Calculated properties

When the reactant complex of the gas-phase abstraction Si(CH3)3(N(CH3)2) + O → Si(CH2)(CH3)2(N(CH3)2) + OH (triplet) is calculated with ωB97M-V//ωB97X-D3(BJ) (remark: not checked against measurements), the relative enthalpy at 298 K (vs. separated reactants) is -33.4 kJ/mol.
We ran PW6B95-D3(BJ)//ωB97X-D3(BJ) on the reactant complex of the gas-phase reaction MoO2(acac)2 + cyclo[NHSiH2NHSiH2] → MoO(cyclo[NSiH2NHSiH2])(acac)2(OH) (singlet; second reactant: a molecular model of a silazane ring of two Si; surface modeled: silicon nitride; acac: acetylacetonate) (remark: not checked against measurements; a structure keeps a stray imaginary mode) and found that its relative enthalpy at 298 K (vs. separated reactants) is -35.6 kJ/mol.
When the reactant complex of the gas-phase abstraction MoHCp(CO)3 + O → MoCp(CO)3 + OH (S = 1) is calculated with ωB97M-V//ωB97X-D3(BJ) (remark: not checked against measurements), the relative enthalpy at 298 K (vs. separated reactants) is -121.7 kJ/mol.
We ran PBE0-D3(BJ)//ωB97X-D3(BJ) on a ligand-exchange intermediate for WO(CH3)Cl3(g) + Al(CH3)3(g) → WO(CH3)2Cl2(g) + Al(CH3)2Cl(g) (2S+1 = 1, both reactant-side and product-side bonds present) (remark: not checked against measurements) and found that its relative enthalpy at 298 K (vs. separated reactants) is -29.9 kJ/mol.
We ran r²SCAN-D4//ωB97X-D3(BJ) on the product-side complex on the gas-phase ligand-exchange pathway from IrCl3 + Al(C2H5)3 to Ir(C2H5)Cl2 + Al(C2H5)2Cl (S = 1) (remark: not checked against measurements; strong spin-orbit coupling is left out) and found that its relative enthalpy at 298 K (vs. separated reactants) is -291.0 kJ/mol.
We ran PW6B95-D3(BJ)//ωB97X-D3(BJ) on the product-side complex on the gas-phase ligand-exchange pathway from TiHF3 + SiH4 to TiH2F2 + SiH3F (total electron spin 0) (remark: not checked against measurements) and found that its relative enthalpy at 298 K (vs. separated reactants) is 59.5 kJ/mol.
We ran ωB97M-V//ωB97X-D3(BJ) on an intermediate of the gas-phase oxidative addition NbHCp2 + SiH4 → NbH2(SiH3)Cp2 (spin multiplicity 3, containing both old and new bonds) (remark: not checked against measurements) and found that its relative enthalpy at 298 K (vs. separated reactants) is 73.0 kJ/mol.
When the gas-phase NiCl2···SiH(CH3)3 adduct formed prior to ligand exchange to NiHCl and SiCl(CH3)3 (S = 1) is calculated with PBE0-D3(BJ)//ωB97X-D3(BJ) (remark: not checked against measurements), the relative enthalpy at 298 K (vs. separated reactants) is -65.4 kJ/mol.
We ran r²SCAN-D4//ωB97X-D3(BJ) on an intermediate of the gas-phase ligand exchange Ni(acac)2 + AlH(CH3)2 → NiH(acac) + Al(acac)(CH3)2 (triplet, with both the old and the new bonds; acac: acetylacetonate) (remark: not checked against measurements; a ground state's spin is unsure) and found that its relative enthalpy at 298 K (vs. separated reactants) is -160.2 kJ/mol.
When the NiCl2···SiHCl3 precursor complex on the gas-phase silylation pathway to Ni(SiCl3)Cl + HCl (S = 1) is calculated with r²SCAN-D4//ωB97X-D3(BJ) (remark: not checked against measurements), the relative enthalpy at 298 K (vs. separated reactants) is -30.2 kJ/mol.
We ran ωB97M-V//ωB97X-D3(BJ) on the reactant complex of the gas-phase protolysis RhCl3 + (CH3)2NNH2 → Rh(CH3N(CH3)NH)Cl2 + HCl (singlet) (remark: not checked against measurements; a ground state's spin is unsure) and found that its relative enthalpy at 298 K (vs. separated reactants) is -192.4 kJ/mol.
We ran r²SCAN-D4//ωB97X-D3(BJ) on the product complex of the gas-phase protolysis Rh(EtCp)(cod) + CH3OH → Rh(CH3O)(cod) + EtCpH (singlet; EtCpH: 1-ethylcyclopentadiene, cod: 1,5-cyclooctadiene) (remark: not checked against measurements) and found that its relative enthalpy at 298 K (vs. separated reactants) is 70.5 kJ/mol.